Cd4OSe3 in P-43m by r²SCAN → shear modulus 14 GPa, Young's modulus 38 GPa
(001) SrSnO2 surface in Pmmn by r²SCAN+rVV10 → ionization potential 5.3 eV